- Li2HPO3·H2O (space group #14): r2SCAN+rVV10 shifted to the HSE06 gap E_onset (direct absorption, α = 1/μm) 8.24 eV, computed energy difference ΔE (absorption onset minus band gap) 0.32 eV, E_onset (direct absorption, α = 10/μm) 8.62 eV, direct optical absorption coefficient α at λ = 589 nm 0.00 per μm, maximum theoretical PV efficiency for a 0.5-micrometer-thick absorber (direct absorption only) 0.0 %
- Ca2InGa7 (space group #115): r2SCAN absolute value of the nuclear quadrupole coupling constant of indium 164 MHz, highest ν_NQR(In) 27.4 MHz
- La3Mg7Cu4 (space group #12): r2SCAN unscreened Drude ħω_p 3.15 eV, unscreened plasma energy (minimum over polarisation directions) 2.51 eV, lowest plasmon energy 11.38 eV, −ε1/ε2 at 633 nm 0.77, solar absorptance αs (opaque) 31 %, fraction of daylight transmitted by a 10-nm-thick film 31 %
- Fe4Co8AlSi3 (space group #166): r2SCAN number of electrons in occupied 3d states per Fe atom 6.6, occupied Fe 3d band center relative to the Fermi level -3.83 eV, number of electrons in occupied 3d states per Co atom 7.9, occupied Co 3d band center relative to the Fermi level -2.78 eV, number of electrons in occupied 3p states per Al atom 2.7, occupied Al 3p band center relative to the Fermi level -4.23 eV
- C16H10Cu3N7S3 (space group #1): r2SCAN+rVV10 shifted to the HSE06 gap zero-frequency electronic refractive index 2.01, high-frequency dielectric constant ε∞ 4.03, refractive index at 589 nm 2.13, long-wavelength refractive-index anisotropy 0.560, birefringence at a wavelength of 589 nm 0.637, E_onset (direct absorption, α = 1/μm) 2.49 eV
- AgMnRhCl6 (space group #163): r2SCAN+U site-averaged Mn spin moment (incl. induced contributions) 5 μ_B
- SrRhSi2 (space group #63): r2SCAN imaginary part of the dielectric constant due to interband transitions at 3 eV 7.9, imaginary part of the dielectric constant due to interband transitions at 5 eV 6.3
- La6Co2N (space group C2/m): r2SCAN+rVV10 formation energy -0.29 eV per atom